First-principles data

crystal	system	functional	remark	bond-averaged F-Al ICOHP for added F atoms with Al coordination number 1 [eV]	mean F-Al bond order (ICOBI) for added F bonded to 1 Al
Al2O3 (amorphous, initially bare) after HF adsorption to a surface coverage of 14.4 per square nanometer	lateral cell area of 1.11 nm²	r2SCAN+rVV10	a rebuilt layer, which a real surface needn't reach; from a provisional projection; one patch of a glass that a learned potential made; the slab may be too thin	-7.07	0.56
AlN (10-10) surface, bare before adsorption, with 6.5 × 10¹⁴ F atoms/cm² adsorbed	lateral cell area of 0.93 nm²	r2SCAN+rVV10	a rebuilt layer, which a real surface needn't reach; from a provisional projection	-7.46	0.60